DFT results

At the PBEsol level, one adsorbed W atom on an Ru(10-10) substrate (remark: the same calculation in r2SCAN+rVV10 missed its lab check on barriers) shows an E_a for hopping along the fast-diffusion direction of 0.452 eV, a surface migration energy by the hopping mechanism, second easiest direction of 1.397 eV and an activation barrier for atomic exchange between the adatom and the surface layer of 1.703 eV.

At the PBEsol level, an isolated Cu adatom on 1 ML pseudomorphic Co/Cu(100) (remark: not checked against measurements; the added element's arrangement is assumed) shows an E_a for hopping along the fast-diffusion direction of 0.608 eV and an activation barrier for atomic exchange between the adatom and the surface layer of 0.359 eV.

According to r2SCAN+rVV10, a single Ru adatom on Co(0001) with In in a quarter of its top layer (remark: not checked against measurements; the adatom is metastable, as it's lower once it enters or rearranges the surface; the added element's arrangement is assumed) has an E_a for hopping along the fast-diffusion direction of 1.083 eV and an activation barrier for atomic exchange between the adatom and the surface layer of 1.582 eV.

At the r2SCAN+rVV10 level, a single Co adatom on Nb(110) (remark: this method missed its lab check on barriers; functionals disagree on its spin) shows an E_a for hopping along the fast-diffusion direction of 0.323 eV.

At the r2SCAN+rVV10 level, one adsorbed Ir atom on the bare (10-10) surface of GaN (remark: this method missed its lab check on barriers; assumes that the spin changes freely along the path) shows an E_a for hopping along the fast-diffusion direction of 0.876 eV and a surface migration energy by the hopping mechanism, second easiest direction of 1.504 eV.

According to HSE06//r2SCAN+rVV10, a single Ge adatom on clean Si(100)-p(2×2) with buckled dimers (remark: the same calculation in r2SCAN+rVV10 missed its lab check on barriers; probably depends on the cell's size; assumes that the spin changes freely along the path) has an E_a for hopping along the fast-diffusion direction of 0.603 eV and a surface migration energy by the hopping mechanism, second easiest direction of 0.966 eV.

According to PBEsol, one adsorbed Ag atom on an Al(111) substrate (remark: the same calculation in r2SCAN+rVV10 missed its lab check on barriers) has an E_a for hopping along the fast-diffusion direction of 0.067 eV.

According to PBEsol, one adsorbed Ir atom on an Ag(111) substrate (remark: the same calculation in r2SCAN+rVV10 missed its lab check on barriers) has an E_a for hopping along the fast-diffusion direction of 0.009 eV.

According to r2SCAN+rVV10, one adsorbed Co atom on an Au(111) substrate (remark: this method missed its lab check on barriers) has an E_a for hopping along the fast-diffusion direction of 0.101 eV.

According to PBEsol, one adsorbed Au atom on an Ir(111) substrate (remark: the same calculation in r2SCAN+rVV10 missed its lab check on barriers) has an E_a for hopping along the fast-diffusion direction of 0.174 eV.

At the r2SCAN+rVV10 level, a single Cu adatom on Mo(110) with Zr in a quarter of its top layer (remark: not checked against measurements; the added element's arrangement is assumed) shows an E_a for hopping along the fast-diffusion direction of 0.682 eV.

According to r2SCAN+rVV10, a single H adatom on bare TiN(100) (remark: this method missed its lab check on barriers; the program warned about an electronic state) has an E_a for hopping along the fast-diffusion direction of 0.573 eV.